With PET-OMat-S (machine-learned potential), we obtain for TiTaNbCo$_9$ [P4mm] (biaxially strained by -1% in the (001) plane) a strain energy of 2.143 meV per atom and a mean biaxial stress (tension positive) of -2.961 GPa.